Simulation summary

Q: What does LDA give for MoSe2 (3 ML, layer sequence AbA BcB AbA) (anions in capital letters, lowest plane first, gate-doped equally from both sides, carrier distribution at 300 K, atoms not allowed to move) (remark: not checked against measurements)?
A: The share of the carriers on layer 1 from the bottom with 3×10¹³ holes per cm² is 0.21, the share of the carriers on layer 2 from the bottom with 3×10¹³ holes per cm² is 0.58, the share of the carriers on layer 3 from the bottom with 3×10¹³ holes per cm² is 0.21, the share of the carriers on layer 1 from the bottom with 1×10¹³ holes per cm² is 0.20, the share of the carriers on layer 2 from the bottom with 1×10¹³ holes per cm² is 0.60 and the share of the carriers on layer 3 from the bottom with 1×10¹³ holes per cm² is 0.20.

Task: estimate the rev-vdW-DF2 result for a 4-layer stack of BN in Ab Bc Ca Ab stacking (anions in capital letters, lowest plane first, gate-doped equally from both sides, carrier distribution at 300 K, atoms not allowed to move) (remark: not checked against measurements).
Answer: share of the carriers on layer 1 from the bottom with 3×10¹³ holes per cm² 0.59, share of the carriers on layer 2 from the bottom with 3×10¹³ holes per cm² 0.13, share of the carriers on layer 3 from the bottom with 3×10¹³ holes per cm² 0.08, share of the carriers on layer 4 from the bottom with 3×10¹³ holes per cm² 0.20, share of the carriers on layer 1 from the bottom with 1×10¹³ holes per cm² 0.80 and share of the carriers on layer 2 from the bottom with 1×10¹³ holes per cm² 0.15

Task: estimate the rev-vdW-DF2 result for a 4-layer stack of InSe in AbbA BccB AbbA BccB stacking (anions in capital letters, lowest plane first, gate-doped equally from both sides, carrier distribution at 300 K, atoms not allowed to move) (remark: not checked against measurements).
Answer: share of the carriers on layer 1 from the bottom with 3×10¹³ holes per cm² 0.20, share of the carriers on layer 2 from the bottom with 3×10¹³ holes per cm² 0.30, share of the carriers on layer 3 from the bottom with 3×10¹³ holes per cm² 0.31, share of the carriers on layer 4 from the bottom with 3×10¹³ holes per cm² 0.20, share of the carriers on layer 1 from the bottom with 1×10¹³ holes per cm² 0.17 and share of the carriers on layer 2 from the bottom with 1×10¹³ holes per cm² 0.33

Q: What does rev-vdW-DF2 give for the AbA-CaC-AbA polytype of 3-layer MoS2 (anions in capital letters, lowest plane first, gate-doped equally from both sides, carrier distribution at 300 K, atoms not allowed to move) (remark: not checked against measurements)?
A: The share of the carriers on layer 1 from the bottom with 3×10¹³ holes per cm² is 0.25, the share of the carriers on layer 2 from the bottom with 3×10¹³ holes per cm² is 0.50, the share of the carriers on layer 3 from the bottom with 3×10¹³ holes per cm² is 0.25, the share of the carriers on layer 1 from the bottom with 1×10¹³ holes per cm² is 0.23, the share of the carriers on layer 2 from the bottom with 1×10¹³ holes per cm² is 0.54 and the share of the carriers on layer 3 from the bottom with 1×10¹³ holes per cm² is 0.23.